Relaxed structures from a DFT study of interstitial O near the interface of SiO2 on Si3N4

They can include metastable forms and reference structures, such as a clean host or a free molecule. Learned potentials proposed many of the starting structures, and made any amorphous part.

A periodic cell (H11N81O76Si97, charge +1, net moment 1 μB), relaxed in r2SCAN:
265
Lattice="11.3 0 0 0 11.3 0 0.0291 0.0511 25.4063" pbc="T T T"
O 6.326 10.103 0.133
Si 6.848 8.564 0.212
O 8.974 5.924 0.306
Si 3.222 9.835 0.317
O 10.403 10.524 0.298
Si 1.121 8.061 0.391
N 10.751 7.848 0.518
Si 9.653 2.301 0.622
O 11.184 2.857 0.793
O 4.935 5.89 0.797
N 4.068 8.343 0.789
Si 1.185 1.832 0.936
N 1.652 9.588 0.971
Si 6.106 4.797 1.076
N 3.873 11.188 1.112
Si 3.549 3.577 1.17
N 8.366 3.171 1.291
Si 5.586 10.898 1.296
Si 9.956 6.591 1.394
O 2.624 2.295 1.498
Si 1.417 5.582 1.544
N 6.338 1.019 1.657
N 5.136 3.452 1.693
N 9.273 0.936 1.758
N 6.56 7.928 1.792
Si 10.532 11.143 1.825
N 11.083 5.354 1.924
N 1.626 7.225 1.973
Si 7.818 1.662 2.058
N 2.693 4.686 2.134
N 0.658 0.819 2.194
Si 4.976 8.406 2.344
N 7.082 5.293 2.428
Si 1.262 9.628 2.644
Si 5.579 2.152 2.749
Si 8.055 3.939 2.807
N 5.238 10.03 2.805
Si 7.357 6.936 2.937
N 9.121 7.104 2.874
N 10.883 9.9 2.915
Si 3.847 11.07 2.915
H 10.282 9.088 3.004
N 1.42 7.905 3.117
N 7.123 2.582 3.408
Si 10.965 4.611 3.469
H 3.67 6.796 3.456
N 2.457 10.338 3.598
N 4.366 1.297 3.665
N 0.877 3.432 3.7
Si 2.399 4.223 3.749
N 4.348 7.514 3.675
Si 0.699 1.705 3.811
N 9.486 3.869 3.775
H 9.731 1.944 4.124
N 10.458 1.319 4.441
N 2.439 5.716 4.536
N 11.178 6.069 4.541
Si 9.642 6.756 4.514
N 6.809 7.411 4.557
Si 1.359 6.965 4.693
N 1.958 1.232 4.923
N 3.445 3.576 4.928
Si 3.541 1.917 5.113
N 8.436 5.594 5.106
Si 5.228 7.262 5.142
H 7.434 2.478 5.22
Si 1.922 10.818 5.182
Si 9.018 4.063 5.483
N 0.344 10.464 5.674
Si 10.278 0.354 5.782
N 9.262 7.82 5.821
Si 3.284 5.049 5.865
Si 7.773 6.888 5.908
N 8.074 2.738 5.978
N 4.841 5.718 5.984
N 1.878 7.711 6.168
N 3.081 10.187 6.281
N 8.919 10.717 6.268
H 10.828 5.089 6.421
H 5.563 10.719 6.401
N 5.064 8.324 6.535
N 4.183 1.58 6.681
N 10.161 4.372 6.673
Si 3.362 8.558 6.797
Si 9.29 9.118 6.886
Si 4.306 11.175 6.984
N 10.729 0.894 7.316
N 2.249 5.189 7.279
Si 5.768 5.307 7.407
N 6.985 6.588 7.375
Si 0.344 10.68 7.391
Si 7.467 2.524 7.567
N 6.059 3.584 7.632
Si 1.822 6.812 7.713
N 7.695 9.192 7.736
Si 7.984 10.932 7.754
N 6.798 0.905 7.924
Si 6.325 8.172 7.851
N 10.758 9.312 7.936
Si 4.677 2.593 8.091
N 1.626 0.244 8.151
N 0.581 3.195 8.259
Si 10.248 3.833 8.26
N 3.159 7.704 8.303
Si 0.528 1.533 8.421
N 8.926 2.75 8.519
Si 1.96 4.1 8.59
N 4.225 10.884 8.703
N 4.877 5.573 8.823
N 3.259 3.119 8.867
N 0.572 6.973 8.904
N 8.884 11.197 9.191
Si 5.669 0.411 9.254
Si 0.239 8.628 9.29
Si 4.288 7.044 9.439
Si 2.595 10.995 9.438
N 5.606 8.178 9.453
Si 9.402 1.498 9.607
N 10.219 4.893 9.6
H 5.257 5.01 9.577
N 5.099 1.905 9.708
N 1.698 9.566 9.858
N 11.089 1.309 9.982
N 1.729 4.883 10.121
H 9.393 4.833 10.179
Si 0.254 5.771 10.194
N 6.471 10.673 10.298
Si 3.559 2.327 10.414
N 2.414 1.016 10.671
Si 8.058 11.198 10.684
Si 5.862 9.164 10.845
N 10.903 8.702 10.877
N 8.431 1.601 10.996
N 3.866 6.522 11.029
H 8.797 7.062 11.029
Si 2.928 5.047 11.34
Si 0.645 0.884 11.39
Si 1.175 9.23 11.462
N 3.66 3.499 11.705
N 11.174 6.274 11.829
Si 9.972 7.556 11.758
O 7.044 8.755 11.917
N 4.463 9.2 11.91
N 8.708 10.769 12.235
Si 3.765 7.661 12.32
N 0.948 10.691 12.278
N 2.034 8.032 12.402
Si 9.076 1.186 12.508
N 10.777 1.612 12.61
O 2.226 5.427 12.767
O 5.599 4.75 12.921
Si 1.151 6.63 12.939
Si 7.44 9.946 13.002
N 6.089 11.074 13.038
Si 4.524 3.547 13.254
N 9.619 8.169 13.314
Si 4.607 10.262 13.326
H 10.195 8.978 13.529
O 3.25 11.131 13.543
O 5.407 2.249 13.583
O 8.041 1.647 13.694
N 4.657 7.068 13.749
Si 1.687 10.744 13.817
Si 6.005 5.968 13.91
O 7.459 6.751 13.898
Si 6.505 1.156 13.968
Si 0.105 1.891 14.155
O 1.201 3.068 14.197
O 0.841 6.88 14.523
Si 8.423 7.941 14.518
O 0.883 0.552 14.639
O 3.601 3.737 14.621
N 7.582 9.444 14.644
O 1.499 9.423 14.704
N 4.855 9.555 14.904
O 10.255 2.198 15.228
Si 4.525 7.926 15.249
O 6.169 5.155 15.317
Si 2.257 3.262 15.428
O 6.392 0.535 15.48
Si 1.532 8.013 15.481
Si 6.303 10.191 15.626
O 3.059 7.63 15.839
O 9.146 7.759 15.951
O 2.428 1.827 16.231
O 5.644 7.398 16.329
O 1.542 4.323 16.482
Si 6.339 5.963 16.705
Si 10.241 1.979 16.825
O 10.519 5.753 16.8
O 0.837 8.191 16.924
O 8.747 1.543 17.189
Si 9.322 6.757 17.206
O 6.216 9.933 17.232
O 0.079 0.931 17.269
O 7.847 6.069 17.29
Si 1.686 0.855 17.366
Si 0.22 4.64 17.413
O 1.955 10.53 17.52
O 10.597 3.336 17.596
O 5.51 5.142 17.784
Si 1.2 9.214 18.145
O 4.706 2.762 18.251
Si 7.979 1.758 18.584
O 9.672 7.456 18.642
Si 5.844 10.737 18.592
O 4.384 0.127 18.661
O 6.835 0.673 18.743
O 2.276 1.55 18.712
O 7.282 3.224 18.662
Si 5.793 3.875 18.727
O 11.059 9.677 18.739
O 0.578 5.111 18.909
Si 3.861 1.618 19.031
O 2.023 8.367 19.303
Si 9.957 8.789 19.532
O 9.061 1.415 19.735
O 8.53 9.5 19.779
O 5.994 9.792 19.908
O 5.612 4.518 20.197
O 3.739 6.482 20.29
Si 0.712 4.888 20.501
O 4.015 2.102 20.566
Si 2.418 7.405 20.575
O 1.834 3.726 20.655
Si 7.322 9.768 20.839
O 1.246 6.346 21.023
O 10.594 8.664 21.036
Si 4.743 5.505 21.124
Si 8.93 0.898 21.264
O 10.637 4.412 21.285
Si 3.105 3.103 21.436
O 7.625 11.236 21.504
O 10.195 11.264 21.67
O 2.789 8.326 21.876
O 3.905 4.415 22.037
O 5.712 6.416 22.019
O 7.188 8.623 21.982
O 8.867 2.324 22.051
Si 10.792 9.842 22.154
Si 9.988 3.438 22.447
O 1.049 10.114 22.511
O 2.582 2.114 22.593
Si 6.741 7.325 22.856
O 11.184 2.476 22.961
Si 2.179 9.14 23.127
O 8.038 6.422 23.241
Si 1.371 2.6 23.514
O 1.554 4.266 23.515
O 10.088 9.269 23.49
O 9.323 4.269 23.689
O 3.643 6.422 24.009
O 3.245 9.934 24.078
O 1.488 8.12 24.207
Si 2.645 5.163 24.302
Si 8.306 5.318 24.402
N 6.048 7.74 24.38
H 9.46 1.854 24.678
O 1.49 1.588 24.784
O 3.51 3.997 25.018
O 6.891 4.746 25.014
Si 4.64 7.122 25.126
Si 9.944 9.161 25.08
O 1.62 5.895 25.379
O 8.434 8.739 25.363

A periodic cell (H11N81O76Si97, charge +2), relaxed in HSE06:
265
Lattice="11.3 0 0 0 11.3 0 0.0291 0.0511 25.4063" pbc="T T T"
O 1.666 6.358 0.126
Si 1.067 7.917 0.134
O 6.287 10.101 0.123
Si 6.855 8.583 0.227
O 8.943 5.946 0.312
Si 3.219 9.744 0.321
O 10.451 10.562 0.278
N 10.712 7.865 0.467
Si 9.642 2.31 0.622
O 11.169 2.87 0.815
O 4.976 5.865 0.823
N 4.114 8.304 0.807
Si 1.176 1.857 0.939
N 1.675 9.339 0.953
Si 3.612 3.619 1.105
Si 6.152 4.775 1.096
N 3.822 11.136 1.105
N 8.343 3.167 1.286
Si 5.55 10.893 1.284
O 2.632 2.367 1.388
Si 9.948 6.62 1.371
N 6.313 1.015 1.638
Si 1.452 5.691 1.556
N 9.269 0.944 1.742
N 5.154 3.465 1.739
N 6.593 7.931 1.808
Si 10.536 11.163 1.805
N 11.112 5.406 1.896
Si 7.8 1.651 2.039
N 2.722 4.74 2.054
N 0.687 0.806 2.177
N 7.117 5.286 2.439
N 1.441 7.187 2.392
Si 5.007 8.398 2.362
Si 1.23 9.608 2.594
Si 5.575 2.137 2.755
Si 8.066 3.92 2.822
N 5.231 10.03 2.796
N 9.147 7.105 2.876
N 10.864 9.893 2.867
Si 3.826 11.045 2.903
Si 7.38 6.927 2.953
H 10.239 9.102 2.964
N 7.131 2.551 3.404
Si 10.991 4.607 3.443
N 1.348 7.927 3.356
H 3.692 6.79 3.487
N 4.347 1.277 3.641
N 0.914 3.425 3.633
N 2.435 10.293 3.563
Si 2.43 4.235 3.697
N 4.363 7.515 3.695
Si 0.717 1.694 3.804
N 9.517 3.856 3.76
H 9.745 1.915 4.115
N 10.48 1.302 4.431
N 2.456 5.705 4.548
Si 9.646 6.726 4.515
N 11.182 6.029 4.56
N 6.82 7.396 4.567
N 1.967 1.193 4.902
N 3.45 3.557 4.889
Si 1.347 6.886 4.887
Si 3.54 1.896 5.096
N 8.436 5.567 5.081
H 7.462 2.451 5.204
Si 5.241 7.243 5.165
Si 1.921 10.774 5.169
Si 9.039 4.045 5.481
N 0.345 10.428 5.664
Si 10.291 0.322 5.771
N 9.277 7.779 5.824
Si 3.306 5.011 5.869
Si 7.785 6.86 5.909
N 8.094 2.718 5.964
N 4.856 5.689 5.989
N 1.884 7.664 6.291
N 3.082 10.138 6.267
N 8.934 10.682 6.256
H 5.558 10.694 6.382
H 10.784 5.125 6.46
N 5.074 8.292 6.563
N 4.179 1.556 6.661
N 10.147 4.379 6.692
Si 3.381 8.528 6.861
Si 9.303 9.088 6.883
Si 4.301 11.149 6.967
N 10.734 0.858 7.307
N 2.282 5.15 7.293
Si 5.785 5.272 7.412
N 6.999 6.552 7.372
Si 0.345 10.643 7.386
Si 7.479 2.492 7.552
N 6.069 3.547 7.616
N 7.707 9.159 7.713
Si 7.991 10.899 7.738
Si 1.879 6.761 7.807
N 6.802 0.871 7.901
Si 6.348 8.133 7.86
N 10.764 9.273 7.933
N 1.632 0.212 8.127
Si 4.689 2.554 8.082
N 0.589 3.164 8.247
Si 10.256 3.804 8.268
Si 0.537 1.501 8.409
N 3.209 7.667 8.368
N 8.937 2.716 8.502
Si 1.972 4.058 8.595
N 4.224 10.851 8.684
N 4.919 5.528 8.843
N 3.274 3.082 8.863
N 0.594 6.94 8.94
Si 5.675 0.371 9.234
N 8.887 11.16 9.173
Si 0.242 8.598 9.296
Si 2.593 10.972 9.424
Si 4.35 6.997 9.476
N 5.658 8.133 9.469
Si 9.414 1.456 9.579
H 5.298 4.948 9.582
N 10.238 4.851 9.615
N 5.105 1.864 9.692
N 1.692 9.547 9.848
N 11.096 1.271 9.961
N 1.751 4.855 10.12
H 9.409 4.804 10.188
Si 0.268 5.735 10.213
N 6.479 10.642 10.284
Si 3.57 2.294 10.406
N 2.413 0.993 10.65
Si 8.064 11.172 10.671
N 10.914 8.669 10.886
Si 5.894 9.133 10.851
N 8.444 1.57 10.966
H 8.815 7.018 11.031
N 3.909 6.477 11.055
Si 2.952 5.016 11.341
Si 0.652 0.855 11.369
Si 1.185 9.204 11.456
N 3.677 3.467 11.701
N 11.19 6.245 11.841
Si 9.981 7.521 11.768
O 7.08 8.736 11.915
N 4.498 9.156 11.914
N 8.723 10.755 12.222
Si 3.785 7.628 12.333
N 0.961 10.671 12.261
N 2.056 8.008 12.387
Si 9.087 1.171 12.48
N 10.792 1.589 12.588
O 2.244 5.405 12.762
Si 1.174 6.611 12.932
O 5.591 4.722 12.989
Si 7.463 9.93 12.995
N 6.108 11.049 13.022
Si 4.515 3.511 13.261
N 9.604 8.132 13.321
Si 4.631 10.234 13.31
H 10.186 8.933 13.543
O 3.276 11.106 13.502
O 8.04 1.649 13.647
O 5.395 2.215 13.581
N 4.648 7.051 13.785
Si 1.715 10.742 13.786
Si 6.518 1.14 13.938
Si 5.98 5.942 13.974
O 7.435 6.717 13.962
Si 0.099 1.871 14.139
O 1.122 3.108 14.239
O 0.866 6.881 14.512
Si 8.406 7.923 14.527
O 0.948 0.574 14.608
O 3.57 3.692 14.61
N 7.584 9.434 14.639
O 1.511 9.428 14.674
N 4.864 9.553 14.899
O 10.214 2.092 15.196
Si 4.52 7.935 15.267
Si 2.217 3.292 15.43
O 6.108 5.157 15.406
O 6.419 0.532 15.454
Si 1.538 8.028 15.46
Si 6.31 10.195 15.609
O 3.054 7.66 15.863
O 9.116 7.778 15.971
O 2.36 1.883 16.278
O 5.627 7.424 16.37
O 1.561 4.403 16.469
Si 10.202 1.999 16.798
O 10.513 5.812 16.823
Si 6.317 5.998 16.765
O 0.812 8.235 16.884
O 8.692 1.668 17.202
Si 9.3 6.793 17.228
O 6.199 9.972 17.225
O 0.019 0.951 17.302
O 7.834 6.09 17.324
Si 1.625 0.892 17.383
Si 0.222 4.685 17.373
O 10.611 3.377 17.491
O 1.92 10.577 17.513
O 5.509 5.233 17.915
Si 1.163 9.252 18.102
O 4.64 2.81 18.274
Si 7.93 1.826 18.601
Si 5.831 10.775 18.578
O 4.367 0.165 18.672
O 6.805 0.722 18.728
O 2.23 1.563 18.745
O 9.644 7.491 18.668
O 11.03 9.703 18.712
O 7.204 3.276 18.765
Si 5.717 3.908 18.783
O 0.576 5.095 18.892
Si 3.815 1.637 19.027
O 2.001 8.397 19.246
Si 9.939 8.835 19.534
O 9.015 1.486 19.742
O 8.515 9.542 19.796
O 5.983 9.842 19.903
O 5.399 4.45 20.295
O 3.664 6.501 20.34
Si 0.658 4.969 20.481
Si 2.355 7.486 20.543
O 3.958 2.13 20.584
O 1.829 3.848 20.723
Si 7.303 9.819 20.841
O 1.182 6.429 20.983
O 10.599 8.751 21.03
Si 4.706 5.599 21.148
Si 8.899 0.959 21.263
O 10.604 4.478 21.267
Si 3.019 3.08 21.435
O 7.604 11.286 21.509
O 10.177 0.053 21.65
O 2.772 8.431 21.797
O 5.714 6.445 22.021
O 7.151 8.666 21.98
O 8.862 2.382 22.059
Si 10.794 9.943 22.133
O 3.809 4.486 22.231
Si 9.963 3.512 22.439
O 1.059 10.273 22.416
O 2.542 2.162 22.64
Si 6.749 7.374 22.869
O 11.197 2.62 22.967
Si 2.133 9.24 23.039
O 8.03 6.448 23.224
O 10.079 9.386 23.468
Si 1.342 2.643 23.599
O 9.313 4.326 23.683
O 1.685 4.274 23.789
Si 3.199 4.864 23.822
O 3.727 6.375 24.003
O 1.285 8.227 23.959
O 3.216 9.878 24.082
Si 8.29 5.354 24.401
N 6.068 7.735 24.399
H 9.468 1.891 24.664
O 1.415 1.555 24.787
O 3.857 3.903 24.921
O 6.893 4.749 25.004
Si 9.944 9.218 25.055
Si 4.68 7.093 25.163
O 8.428 8.825 25.347

A periodic cell (H11N81O76Si97, charge +2), relaxed in HSE06:
265
Lattice="11.3 0 0 0 11.3 0 0.0291 0.0511 25.4063" pbc="T T T"
O 1.685 6.093 0.102
O 6.336 10.092 0.147
Si 6.862 8.557 0.222
O 8.967 5.895 0.298
Si 1.133 7.979 0.291
Si 3.23 9.799 0.301
O 10.377 10.503 0.288
N 10.765 7.811 0.491
Si 9.657 2.297 0.66
O 4.942 5.879 0.797
N 4.059 8.314 0.813
N 1.658 9.5 0.926
Si 1.183 1.798 0.97
O 11.181 2.816 0.953
Si 6.109 4.782 1.072
N 3.859 11.156 1.117
Si 3.535 3.583 1.198
N 8.358 3.162 1.305
Si 5.58 10.885 1.296
Si 9.936 6.584 1.369
O 2.605 2.304 1.537
Si 1.429 5.595 1.627
N 6.32 1.015 1.654
N 5.125 3.445 1.693
N 9.25 0.928 1.763
N 6.557 7.915 1.798
Si 10.467 11.108 1.806
N 11.097 5.367 1.921
Si 7.797 1.66 2.059
N 0.692 0.675 2.182
N 2.7 4.703 2.179
N 1.506 7.261 2.162
N 7.076 5.281 2.428
Si 4.982 8.398 2.359
Si 1.229 9.808 2.558
Si 5.567 2.143 2.748
Si 8.043 3.931 2.821
N 5.246 10.023 2.807
Si 7.351 6.919 2.941
N 9.12 7.095 2.853
N 10.842 9.867 2.886
Si 3.858 11.054 2.923
H 10.278 9.031 2.967
N 1.402 7.958 3.164
N 7.109 2.572 3.409
Si 10.958 4.599 3.477
H 3.714 6.75 3.47
N 2.471 10.295 3.593
N 4.361 1.288 3.665
N 0.867 3.408 3.702
N 4.334 7.516 3.693
Si 0.701 1.674 3.838
N 9.484 3.862 3.78
Si 2.382 4.205 3.792
H 9.749 1.961 4.152
N 10.454 1.29 4.423
N 11.177 6.088 4.515
Si 9.626 6.757 4.497
N 2.429 5.708 4.565
N 6.803 7.404 4.553
Si 1.352 6.935 4.81
N 1.969 1.195 4.91
N 3.425 3.56 4.957
Si 3.545 1.897 5.123
N 8.429 5.595 5.074
H 7.449 2.468 5.213
Si 5.228 7.253 5.16
Si 1.928 10.779 5.189
Si 9.01 4.072 5.497
N 0.343 10.443 5.662
Si 10.277 0.327 5.777
N 9.261 7.809 5.807
Si 3.291 5.04 5.897
Si 7.771 6.886 5.901
N 8.08 2.737 5.973
N 4.847 5.703 5.984
N 1.88 7.699 6.234
N 3.087 10.159 6.282
N 8.919 10.698 6.261
H 5.563 10.695 6.402
H 10.69 5.232 6.511
N 5.069 8.306 6.55
N 4.186 1.558 6.678
N 10.115 4.427 6.705
Si 3.377 8.545 6.842
Si 9.292 9.106 6.884
Si 4.309 11.157 6.989
N 10.729 0.875 7.302
N 2.26 5.181 7.299
Si 5.778 5.288 7.41
N 6.991 6.569 7.364
Si 0.339 10.661 7.388
Si 7.469 2.507 7.564
N 6.061 3.565 7.622
N 7.698 9.172 7.716
Si 1.847 6.793 7.774
Si 7.981 10.915 7.75
N 6.794 0.889 7.911
Si 6.337 8.149 7.86
N 10.756 9.29 7.926
N 1.626 0.231 8.126
Si 4.681 2.573 8.092
N 0.576 3.184 8.235
Si 10.244 3.824 8.274
N 3.184 7.688 8.338
Si 0.528 1.52 8.41
N 8.932 2.728 8.505
Si 1.956 4.08 8.597
N 4.219 10.866 8.7
N 4.899 5.552 8.828
N 3.259 3.102 8.858
N 0.574 6.96 8.92
Si 5.667 0.392 9.248
N 8.884 11.174 9.178
Si 0.233 8.617 9.293
Si 2.584 10.989 9.428
Si 4.322 7.019 9.46
N 5.635 8.153 9.458
Si 9.408 1.471 9.59
N 10.224 4.875 9.615
H 5.269 4.976 9.575
N 5.093 1.885 9.697
N 1.685 9.561 9.84
N 11.09 1.289 9.961
N 1.733 4.871 10.118
H 9.404 4.814 10.2
Si 0.257 5.758 10.208
N 6.476 10.655 10.281
Si 3.554 2.313 10.408
N 2.402 1.009 10.648
Si 8.06 11.184 10.678
Si 5.882 9.148 10.849
N 10.906 8.687 10.878
N 8.437 1.583 10.973
N 3.885 6.495 11.035
H 8.808 7.038 11.024
Si 2.937 5.031 11.34
Si 0.643 0.868 11.375
Si 1.18 9.216 11.452
N 3.661 3.483 11.696
N 11.181 6.266 11.833
Si 9.973 7.542 11.763
O 7.073 8.751 11.904
N 4.485 9.172 11.902
N 8.717 10.766 12.224
Si 3.777 7.641 12.321
N 0.959 10.682 12.257
N 2.048 8.02 12.379
Si 9.082 1.18 12.49
N 10.787 1.599 12.587
O 2.232 5.42 12.758
O 5.586 4.736 12.935
Si 1.164 6.627 12.932
Si 7.456 9.938 12.997
N 6.102 11.057 13.017
Si 4.518 3.528 13.253
N 9.605 8.161 13.31
Si 4.625 10.241 13.31
H 10.187 8.961 13.534
O 3.272 11.113 13.5
O 5.399 2.229 13.564
O 8.035 1.652 13.656
N 4.653 7.056 13.753
Si 1.712 10.742 13.789
Si 6.509 1.146 13.942
Si 5.997 5.953 13.921
O 7.445 6.741 13.899
Si 0.105 1.877 14.139
O 1.155 3.09 14.219
O 0.856 6.892 14.508
Si 8.409 7.93 14.514
O 0.93 0.565 14.604
O 3.582 3.71 14.603
N 7.58 9.439 14.638
O 1.519 9.426 14.672
N 4.862 9.546 14.888
O 10.227 2.114 15.196
Si 4.528 7.921 15.247
O 6.161 5.149 15.329
Si 2.235 3.275 15.427
O 6.401 0.531 15.452
Si 1.543 8.027 15.464
Si 6.3 10.193 15.614
O 3.061 7.641 15.838
O 9.124 7.756 15.947
O 2.403 1.855 16.247
O 5.642 7.394 16.328
O 1.55 4.359 16.47
Si 6.335 5.961 16.712
Si 10.226 1.972 16.798
O 10.522 5.787 16.807
O 0.835 8.227 16.894
O 8.736 1.562 17.195
Si 9.308 6.768 17.207
O 6.18 9.958 17.222
O 0.068 0.945 17.275
O 7.841 6.069 17.296
Si 1.672 0.88 17.376
Si 0.216 4.654 17.383
O 10.588 3.355 17.508
O 1.949 10.559 17.518
O 5.512 5.143 17.797
Si 1.191 9.24 18.119
O 4.692 2.775 18.308
Si 7.969 1.767 18.587
O 9.651 7.475 18.64
Si 5.831 10.751 18.592
O 4.378 0.148 18.711
O 6.835 0.674 18.737
O 2.263 1.563 18.727
O 7.27 3.228 18.689
Si 5.788 3.885 18.75
O 11.051 9.685 18.724
O 0.567 5.076 18.895
Si 3.838 1.631 19.071
O 2.02 8.387 19.266
Si 9.952 8.806 19.521
O 9.049 1.426 19.74
O 8.532 9.517 19.793
O 5.995 9.797 19.901
O 5.602 4.538 20.217
O 3.737 6.515 20.263
Si 0.685 4.914 20.485
Si 2.411 7.43 20.528
O 3.955 2.118 20.612
O 1.786 3.748 20.717
Si 7.316 9.786 20.834
O 1.236 6.374 20.976
O 10.601 8.691 21.024
Si 4.732 5.548 21.11
Si 8.917 0.91 21.262
O 10.603 4.459 21.273
Si 3.087 3.162 21.464
O 7.613 11.252 21.507
O 10.178 11.283 21.69
O 2.781 8.359 21.826
O 3.87 4.49 22.039
O 5.691 6.457 22.017
O 7.182 8.649 21.991
O 8.87 2.334 22.051
Si 10.792 9.862 22.14
Si 9.97 3.471 22.421
O 1.047 10.156 22.493
O 2.603 2.261 22.703
Si 6.735 7.348 22.845
O 11.188 2.553 22.959
Si 2.174 9.164 23.073
O 8.016 6.429 23.24
O 10.097 9.263 23.478
Si 1.344 2.704 23.565
O 9.299 4.279 23.672
O 1.461 4.386 23.672
O 3.65 6.468 24.02
O 1.445 8.13 24.109
O 3.25 9.899 24.068
Si 2.634 5.255 24.344
Si 8.284 5.315 24.384
N 6.062 7.747 24.39
H 9.54 1.888 24.694
O 1.439 1.652 24.807
O 6.886 4.731 25.014
O 3.444 4.066 25.071
Si 4.671 7.126 25.14
Si 9.95 9.136 25.056
O 8.452 8.713 25.392
